According to r2SCAN on r2SCAN+rVV10 geometries, an O atom (bonded to N and Hf of the surface) of adsorbed atomic O on aminated m-HfO2(001) surface with bridging NH2 and bridging OH coverages of 3.8 and 3.8 nm⁻², respectively (0.95 nm⁻² coverage) (remark: the surface is metastable, as it has a lower form; at best metastable, as a reacted form is lower; a bond of the surface opens) has an atoms-in-molecules (AIM) charge on O in the ground state of -0.73 e, a Bader charge on core-ionised O, counting the hole's positive charge of -0.39 e and a screening electrons gained by the adsorbate with the core hole (Bader count, which overstates charge transfer) of 0.66.

According to DFT (r2SCAN), a C–Mg defect pair (C(O)–Mg(Zr)) in baddeleyite (zirconium dioxide) (charge -2, on the O site with 3 Zr at 2.05 to 2.16 Å, atom: O with 2 Zr at 2.01 to 2.14 Å and 1 Mg at 2.06 Å, 2.1 Å from the defect) has a QTAIM atomic charge of O in the ground state of -1.35 e and a shift in the QTAIM atomic charge of O from its value in the defect-free crystal of -0.05 e.

According to r2SCAN on r2SCAN+rVV10 geometries, a surface O atom (bonded to H and 2 La, and to Zr of the adsorbate; 0.2 Å above the adsorbate-free surface's top heavy atom) beside the adsorbed product of the step O-Zr(NEtMe)3* + H2O → O-Zr(NEtMe)2(OH)* + HNEtMe (earlier: Zr(NEtMe)4 binds at O-H and loses NEtMe as HNEtMe) on hydroxylated hexagonal La2O3(0001) with a surface OH concentration of 10.0 × 10¹⁴ cm⁻² (0.83 nm⁻² coverage) (remark: one of several forms of this termination; the surface is metastable, as it has a lower form; the product may have lower forms) has an atoms-in-molecules (AIM) charge on O in the ground state of -1.36 e.

At the DFT (r2SCAN) level, an Al–Y defect pair (Al(Zr)–Y(Hf)) in ordered Hf0.5Zr0.5O2 [#7] (ferroelectric orthorhombic phase with alternating (001) planes of Hf and Zr, q = -2) shows a Bader charge on a single O atom at 3.0 Å from the defect centre, the higher of 2 distinct values there of -1.34 e, a net Bader charge of one oxygen atom located 3.1 Å from the center of the defect, for the lower-valued of 2 kinds of site there of -1.36 e, a Bader charge on a single O atom at 3.1 Å from the defect centre, the higher of 2 distinct values there of -1.28 e, a Bader charge of one O atom 3.4 Å from the defect center of -1.42 e, a Bader charge of one Hf atom 3.6 Å from the defect center of 2.63 e and a Bader charge of one O atom 3.8 Å from the defect center of -1.39 e.

According to r2SCAN on r2SCAN+rVV10 geometries, a surface O atom (bonded to 2 Zn, and to Al of the adsorbate; 0.1 Å above the adsorbate-free surface's top heavy atom) beside the adsorbed product of the step AlMe2* → AlMe* + Me* (earlier: AlMe3 monomer dissociates at its bond to Me) on pristine wurtzite ZnO(10-10) (0.75 nm⁻² coverage) (remark: the product may have lower forms) has an atoms-in-molecules (AIM) charge on O in the ground state of -1.40 e and a Bader charge on core-ionised O, counting the hole's positive charge of -0.84 e.

At the r2SCAN on r2SCAN+rVV10 geometries level, a surface O atom (bonded to Si, and to Fe of the adsorbate; 0.4 Å below the adsorbate-free surface's top heavy atom) beside the adsorbed product of the step O-Fe(C5H5)* + H2S → O-Fe(SH)* + CpH (earlier: FeCp2 binds at O-H and loses Cp as CpH) on α-cristobalite SiO2(101) with 4.9 Q³ silanols/nm² (0.61 nm⁻² coverage) (remark: the product may have lower forms) shows an atoms-in-molecules (AIM) charge on O in the ground state of -1.46 e and a Bader charge on core-ionised O, counting the hole's positive charge of -0.84 e.